[r2SCAN with semicore states] a-GaZnO (Ga:Zn = 1:2), 48 Zn atoms, sample 3, generated by quenching, no defect introduced (remark: such values missed their lab check; a learned potential made the glass): mean absolute ⁶⁷Zn quadrupolar coupling constant C_Q over all sites = 22.4 MHz, average absolute nuclear quadrupole coupling constant (C_Q) of ⁶⁷Zn for the 38 sites with 4-fold oxygen coordination = 23.0 MHz, average absolute nuclear quadrupole coupling constant (C_Q) of ⁶⁷Zn for the 10 sites with 5-fold oxygen coordination = 20.1 MHz